GGA-PBEsol gives the (22-1) surface of ScTi5N4 (space group P-1) a γ_surf of 1.8 J/m².
r²SCAN gives Os2ReW2ZrSc2 (space group R-3m, no. 166) a volume per atom of 18 A^3/atom.
r²SCAN predicts that PbAl2O4 (space group Ama2) has a formation enthalpy of -2.7 eV per atom.
r²SCAN gives the (210) MoZr4Ge3 surface (space group I4/mcm, no. 140) a γ_surf of 2.0 J/m².